Calculated properties

[r2SCAN] AgInS2 (space group P3m1): bulk modulus B = 71 GPa; vs measured: AgInS2 (chalcopyrite, I-42d): bulk modulus = 54.1 GPa
[PBEsol] Hg3In6P5S4 (space group I-4m2): bulk modulus B = 60 GPa
[r2SCAN] Fe3PdAs8 (space group P2/m): bulk modulus B = 114 GPa
[r2SCAN] GaAlO3 (space group R3c): bulk modulus B = 244 GPa
[r2SCAN] Cu2Si2As3P (space group Cmm2): bulk modulus B = 88 GPa
[r²SCAN+rVV10] In2BiSe (space group I41/amd): bulk modulus B = 56 GPa
[r²SCAN+rVV10] Bi3Mg6InAl2Te6 (space group P31m): bulk modulus B = 40 GPa
[r²SCAN+rVV10] Zn2AsN3 (space group Cmc21): bulk modulus B = 174 GPa
[r²SCAN+U] Pt3TiO8 (space group P-1): bulk modulus B = 108 GPa
[r2SCAN] BaLa2ZnO5 (space group I4/mcm): bulk modulus B = 118 GPa
[r2SCAN] CrAlGe (space group Fdd2): bulk modulus B = 86 GPa
[PBEsol] NdB3O6 (space group C2/c): bulk modulus B = 133 GPa
[r²SCAN+U] CrZrSbO6 (space group P-31c): bulk modulus B = 213 GPa
[r²SCAN+rVV10] Bi4Sn3Te4 (space group R-3m): bulk modulus B = 37 GPa
[r²SCAN+rVV10] CHB (space group P4/nmm): bulk modulus B = 74 GPa
[r2SCAN] Mo3C2 (space group C2/m): bulk modulus B = 252 GPa
[r2SCAN] LiBeAlO3 (space group R3m): bulk modulus B = 172 GPa
[r2SCAN] GaSiPN4 (space group Cc): bulk modulus B = 215 GPa
[r2SCAN] ordered Ni3Ge0.5Si0.5 (space group Fm-3m): bulk modulus B = 228 GPa
[r²SCAN+rVV10] Sr4Bi3Br (space group Pm-3m): bulk modulus B = 31 GPa
[PBEsol] ScHfNb4 (space group P-3m1): bulk modulus B = 137 GPa
[r2SCAN] Sn2GeTe3 (space group P3m1): bulk modulus B = 30 GPa
[r2SCAN] KNa4LiAlAs3 (space group P-1): bulk modulus B = 23 GPa
[r2SCAN] La2O2Se (space group I4/mmm): bulk modulus B = 75 GPa